Calculated properties

compound & space group & system & method & remark & result \\
\hline
gaseous Al(iPr)3 & - & name: triisopropylaluminium & r2SCAN-D4//ωB97X-D3(BJ) & - & adiabatic ionization energy 7.36 eV \\
gas-phase dissociative attachment (e + MoO$_2$(NH$_2$)$_2$ → NH$_2$⁻ + MoO$_2$(NH$_2$)) & - & - & CCSD(T)//ωB97X-D3(BJ) & not checked against measurements; some of this molecule's thresholds have a large triples correction & thermochemical threshold energy at 0 K 3.04 eV \\
aqueous oxidation of the Si-Si bond of SiH2(OH)-SiH2PH2 (a cluster model of phosphorus-doped silicon) by HO2⁻ & - & microsolvated by 3 additional H2O, c(etchant) = 1 mol/L, oxidation in multiple steps & ωB97M-V/SMD//B3LYP-D4 & this method missed its lab check & Gibbs energy of the reactant complex relative to the separated reactants (25 °C) -12.9 kJ/mol; Gibbs energy of the first transition state relative to the separated reactants (Si-O forms, 25 °C) 19.8 kJ/mol; Gibbs energy of the intermediate relative to the separated reactants (adduct, 25 °C) -4.6 kJ/mol; Gibbs energy of the second transition state relative to the separated reactants (Si-O forms, Si-Si breaks, O-O breaks and H transfer, 25 °C) 11.7 kJ/mol; Gibbs energy of the product complex relative to the separated reactants (25 °C) -544.7 kJ/mol \\
freestanding Hf$_{0.5}$Zr$_{0.5}$O$_2$ membrane with (010) faces and 2 cation layers, derived from the polar oIII polymorph (Pca2_1) & - & spontaneous polarization along c, Hf/Zr/Hf/Zr plane sequence, top and bottom surfaces each with 2 H$_2$O added per 27 Å² & PBEsol on r2SCAN+rVV10 geometries & not checked against measurements & energy relative to the bulk monoclinic (P21/c) phase and free H2O at 0 K -64.8 meV per cation; energy of the crystal that it was cut from relative to the bulk monoclinic (P21/c) phase 55.2 meV per cation \\
single Zn atom on Se-deficient freestanding monolayer 1H-WSe$_2$, one Se atom removed from the top surface & - & - & RPBE on r2SCAN+rVV10 geometries & not checked against measurements; a trap on the path costs more to leave & barrier to pass through the sheet from where it lands (from above) 4.38 eV; barrier to pass through the sheet from where it lands (from below) 4.40 eV \\
Langmuir–Hinshelwood step acac(a) + N$_{2}$H$_{4}$(a) → Hacac(a) + NH$_{2}$NH(a) over Cu(111) & - & Hacac: acetylacetone (enol), acac: acetylacetonate & r2SCAN+rVV10//rev-vdW-DF2 & the same calculation in rev-vdW-DF2 missed its lab check; a lower minimum lies just before the saddle & activation barrier from the separately adsorbed reactants 0.55 eV \\
La–Bi pair (neutral atoms, isolated) & - & lowest-lying state found, unrestricted orbitals & scalar-relativistic r2SCAN & - & net number of unpaired spins (1.6 Å apart) 2; net number of unpaired spins (1.8 Å apart) 2; net number of unpaired spins (2 Å apart) 2; net number of unpaired spins (2.2 Å apart) 2; net number of unpaired spins (2.4 Å apart) 0.00; net number of unpaired spins (2.6 Å apart) 0.00 \\
reaction cyclo[C(CH2CH3)(O)CHCHCHCHCH]* → PhEt* + O* on Ru(0001) & - & PhEt: ethylbenzene & harmonic transition-state theory on r2SCAN+rVV10//rev-vdW-DF2 & the same calculation in rev-vdW-DF2 missed its lab check on barriers & log10 of the forward rate constant in s⁻¹ (200 °C) 9.2; log10 of the forward rate constant in s⁻¹ (300 °C) 9.9; log10 of the forward rate constant in s⁻¹ (400 °C) 10.4; log10 of the backward rate constant in s⁻¹ (300 °C, per site at unit coverages) -4.7 \\
reaction [NbO(O$_2$)(OH)(H$_2$O)$_3$] + H$_2$O$_2$ ⇌ [Nb(O$_2$)$_2$(OH)(H$_2$O)$_3$] + H$_2$O in aqueous solution & - & ligand, in any protonation state: peroxide & ωB97M-V/C-PCM//B3LYP-D4 with no outer waters & not checked against measurements, and ωB97M-V/SMD's mean absolute error on binding constants is 8.1 log units & log10 of the equilibrium constant at 25 °C 3.5 \\
β-Ga$_2$O$_3$:Ti (C2/m, [Ti] = 9.5×10²⁰ cm⁻³, on 2.5% of Ga sites) & - & neutral impurity under periodic boundary conditions, site surrounded by 6 O, cell held at the undoped r2SCAN lattice, without spin-orbit coupling & r²SCAN & the same calculation in HSE06 missed its lab check; dopant states pin the Fermi level, so the carrier count is an estimate & Fermi level above the valence band edge 3.382 eV; rise of the absorption edge 0.419 eV \\
[VO$_2$Cl(H$_2$O)$_3$](aq) ⇌ [VO$_2$Cl(OH)]⁻(aq) + 2 H$_2$O + H⁺(aq) & - & - & ωB97M-V/SMD//B3LYP-D4 with 12 explicit outer waters plus a DLPNO-CCSD(T) correction found without them & the same calculation in ωB97M-V/SMD missed its lab check; the method's mean absolute error on like measurements is 1.9 log units; a large T1 diagnostic & pKa at 25 °C 2.1 \\
one adsorbed Rh atom on an W(110) substrate & - & - & GGA-PBEsol & the same calculation in r2SCAN+rVV10 missed its lab check on metal adatoms & adsorption energy from the free atom (negative if bound) -7.173 eV \\
InGaZnO4 & P2/m & N on O's site, with its cations ordered, on the O site with 2 Ga + 2 Zn neighbours at a mean 2.03 Å, net spin 1 μB at charge 0 and 0 μB at charge -1 & HISS & such values missed their lab check & emission width at 0 K (hole capture at charge -1) 0.46 eV \\
elementary step CHCHC(CHC)CHC* + * → CCHCCHC* + C$_2$H$_2$* on Ni(111) & - & - & RPBE//rev-vdW-DF2 & - & activation barrier from the adsorbed reactant 0.90 eV \\
gas-phase ion-pair formation e⁻ + AlF3(NCMe) → AlF2(NCMe)⁺ + F⁻ + e⁻ & - & NCMe: acetonitrile & PBE0-D3(BJ)//ωB97X-D3(BJ) & not checked against measurements & thermochemical threshold energy at 0 K 9.56 eV \\
Au(111) (clean surface) & - & ordered monolayer of the thiol C8H18S (R-SH → RS* + ½ H2, R = octyl) & optB88-vdW on rev-vdW-DF2 geometries & not checked against measurements; without the metal adatoms that real thiolates bind; without the herringbone reconstruction; a small difference, which magnifies errors & reaction energy per added molecule (on going from 3.92 to 4.58 per nm², negative if favourable) -1.6 eV; reaction energy per added molecule (on going from 4.58 to 5.49 per nm², negative if favourable) -0.4 eV \\
Al (aluminum) & Fm-3m, no. 225 & Cu on Al's site at the intrinsic stacking fault on (111) & r2SCAN (VASP) & not checked against measurements & segregation energy (on the site nearest the fault plane, negative if bound) 0.036 eV; segregation energy (on the lowest site near the fault, negative if bound) -0.013 eV \\
HF on the Si-terminated (10-12) surface of NbSi$_2$ & - & - & RPBE//rev-vdW-DF2 & the same calculation in rev-vdW-DF2 missed its lab check on binding energies & harmonic free energy of adsorption at 10 Pa (200 °C) 0.87 eV; harmonic free energy of adsorption at 10 Pa (300 °C) 1.06 eV; harmonic free energy of adsorption at 10 Pa (400 °C) 1.25 eV \\
β-phase Si$_3$N$_4$ (0001) surface functionalized with NH$_2$ at 6.0 groups/nm² and NH at 6.0 groups/nm² & - & etch step (*N)2GeF2 + HF(g) + H2O(g) → (*N)GeF3···*NH + H2O(g) (HF adding across the Ge-N back bond, with H2O as the proton's relay; once the site has reacted with 1 HF; Ge in place of the reacting Si atom; the site also has a dative bond to *NH2), 1.50 nm² supercell & r2SCAN+rVV10 & not checked against measurements; a lower adsorbed state, with the proton already passed, may exist & co-adsorption energy of both molecules before reaction (negative if bound) -1.33 eV \\
the aqueous cleavage of the Si-Si bond of SiH2(OH)-SiH2PH2 (a cluster model of phosphorus-doped silicon) by F⁻ & - & 3 further explicit waters, etchant at 1 mol/L, associative path & PBE0-D3(BJ)/SMD//B3LYP-D4 & this method missed its lab check; the change with temperature is unreliable & log10 of the Eyring rate per bond in s⁻¹ (80 °C, 1 mol/L of etchant) 3.2 \\
supported Ti_3 cluster on SiC(0001) (4H polytype, one terminal H on every top Si site) & - & best structure found, including reacted configurations & rev-vdW-DF2 & the same calculation in r2SCAN+rVV10 missed its lab check; it reacts with the surface, and a lower structure may well be missing & binding energy per atom against isolated adatoms (positive if bound) 2.36 eV; energy per atom relative to the bulk metal 1.20 eV; binding energy per atom against free atoms (positive if bound) 4.19 eV \\
methylated amorphous SiO2 (a model of SiOCH), with 2.8 Si-CH3 and 1.4 OH per nm² & - & reaction O-H* + SiMe2Cl2 → O-SiMe2Cl* + HCl (SiMe2Cl2 = dichlorodimethylsilane), 1.45 nm² cell & optB88-vdW//r2SCAN+rVV10 & r2SCAN+rVV10 missed its lab check on barriers; one patch of a glass that a learned potential made; the slab may have a lower form & activation barrier (from the adsorbed state) 1.14 eV; transition-state energy (relative to the separated reactants) 0.37 eV \\
the aqueous oxidation of the Si-Si bond of Si(SiH3)2(OH)-SiH3 (a cluster model of silicon) by H2O2 with NH3 & - & 3 further explicit waters, etchant at 1 mol/L, its parts already together, multistep oxidation & ωB97M-V/C-PCM//B3LYP-D4 & this method missed its lab check & Gibbs energy barrier at 25 °C (largest rise from the reactants or any minimum reached first) 57.9 kJ/mol; log10 of the Eyring rate per bond in s⁻¹ (25 °C, 1 mol/L of preassociated etchant) 2.6 \\
gas-phase reaction LaCl2(NiPr2) → LaCl2 + NiPr2 & - & - & PBE0-D3(BJ) & not checked against measurements & bond dissociation enthalpy at 298 K 360.8 kJ/mol; reaction entropy at 298 K and 1 bar 183 J/(mol K) \\